First-principles data

GaZnMn₂Ge₂ (Cmcm, #63) was studied in DFT-HSE06, where its density of states within about 0.4 eV of the Fermi energy equals 0.254 states/eV per atom, its DOS spin polarization near E_F equals -3.16 % and its largest local magnetic moment (spin contribution) equals 4.220 μB.
MnGe4 (Im-3m) was studied in DFT-r2SCAN, where its density of states within about 0.4 eV of the Fermi energy equals 0.455 states/eV per atom, its DOS spin polarization near E_F equals 13.45 %, its maximum phonon frequency at Γ (simulation cell) equals 303.7 1/cm and its largest local magnetic moment (spin contribution) equals 3.225 μB.
GaAlCu₄S₆ (Cm, #8) was studied in DFT-PBEsol, where its density of states within about 0.4 eV of the Fermi energy equals 0.491 states/eV per atom, its Voigt–Reuss–Hill shear modulus equals 30.09 GPa, its E_Hill equals 81.28 GPa, its maximum phonon frequency at Γ (simulation cell) equals 439.3 1/cm, its enthalpy of mixing ΔH_mix from the Imm2 end members Cu₂AlS₃ and Cu₂GaS₃ equals 0.513 meV atom⁻¹ and its polycrystalline Poisson's ratio ν (Hill average) equals 0.350.
Al₂LuY (P4/mmm, #123) was studied in DFT (LDA), where its density of states within about 0.4 eV of the Fermi energy equals 0.417 states/eV per atom and its enthalpy of mixing ΔH_mix from the Pm-3m end members YAl and LuAl equals 7.823 meV atom⁻¹.
PbGe₂ (C2/m, #12) was studied in vdW-DF-cx, where its density of states within about 0.4 eV of the Fermi energy equals 0.314 states/eV per atom.
Within DFT-r2SCAN, Co3PtSi8 (Pm-3m) is found to have a density of states within about 0.4 eV of the Fermi energy of 0.288 states/eV per atom and a maximum phonon frequency at Γ (simulation cell) of 459.8 1/cm.
Within DFT-HSE06, Pd₃Ta (Fmmm, #69) is found to have a density of states within about 0.4 eV of the Fermi energy of 0.269 states/eV per atom.
Within DFT-r2SCAN, Ta5Co (P2/m) is found to have a density of states within about 0.4 eV of the Fermi energy of 0.733 states/eV per atom, a DOS spin polarization near E_F of -2.43 %, a maximum phonon frequency at Γ (simulation cell) of 203.2 1/cm and a largest local magnetic moment (spin contribution) of 1.442 μB.
VNbSe₅ (Pnma, #62) was studied in DFT-PBEsol, where its density of states within about 0.4 eV of the Fermi energy equals 0.446 states/eV per atom.
Within DFT-PBEsol, Cd3N2 (C2/m) is found to have a density of states within about 0.4 eV of the Fermi energy of 0.089 states/eV per atom.
Within HSE03, MoWSi₄ (P4/nmm, #129) is found to have a density of states within about 0.4 eV of the Fermi energy of 0.065 states/eV per atom.
Within HISS, SnCu₁₀Ge (C2/m, #12) is found to have a density of states within about 0.4 eV of the Fermi energy of 0.205 states/eV per atom.
Zn₇MgSi₄ (P-43m, #215) was studied in HISS (remark: doubtful), where its density of states within about 0.4 eV of the Fermi energy equals 0.132 states/eV per atom.
Within BEEF-vdW, Mo₂Ti₃Si₃C₈ (P3m1, #156) is found to have a density of states within about 0.4 eV of the Fermi energy of 0.362 states/eV per atom.
Within DFT-HSE06, β-V2N (P-31m) is found to have a density of states within about 0.4 eV of the Fermi energy of 0.372 states/eV per atom and a maximum phonon frequency at Γ (simulation cell) of 698.1 1/cm.
TaSnSe2 (P-6m2) was studied in DFT-r2SCAN, where its density of states within about 0.4 eV of the Fermi energy equals 0.400 states/eV per atom.